* La2SeF4 (R-3m): DFT-r2SCAN mean atomic volume 16.8 Å³/atom